Calculated properties

With r2SCAN+rVV10, we obtain for wurtzite Al0.75Sc0.25N with Lu on 4.17% of the cation sites (stress-free, one quasi-random Al34Sc12Lu2N48 cell, uniform polarization reversal through the layered hexagonal structure) (remark: this method missed its lab check; real films switch at far lower fields) an intrinsic E_c from the steepest slope of the path (forward) of 17.1 MV/cm and a homogeneous-switching coercive field from the path's steepest slope, backward of 16.2 MV/cm.
Calculations on the reaction SiH2F2* → SiH2F* + F* on Si-terminated TaSi2(10-12) with rev-vdW-DF2 (remark: this method missed its lab check) yield an activation energy from the adsorbed reactant of 0.58 eV and a transition-state energy referenced to the vapour-phase reactant of -0.23 eV.